Computed values

| Crystal | Symmetry | System | Functional | Remark | Density of states within about 0.2 eV of the Fermi energy [states/eV per atom] |
|---|---|---|---|---|---|
| titanium silicide (TiSi) | - | (100)-oriented slab, about 7 Å thick | PBE | - | 0.724 |
| PdTeSe | C2/m | (010) surface, 7.9 Å film | RPBE | - | 0.534 |
| AlCu | R-3m | (11-20) surface, 8.3 Å film | RPBE | doubtful | 0.479 |
| strontium lanthanum tantalum arsenide (Sr<sub>2</sub>LaTaAs<sub>4</sub>) | C2/m | (100) surface, 7.1 Å film | PBE | - | 0.560 |